Task: estimate the LDA result for tetragonal potassium hydrogen difluoride (+0.75% strain applied along the [110] axis).
Answer: energy relative to the unstrained cell 0.143 meV/atom and uniaxial stress, positive in tension 0.491 GPa